{"formula": "ilmenite MgSnO3", "case": "element: H", "xc": "the filling of voids (r²SCAN)", "H atoms taken up per formula unit": 3}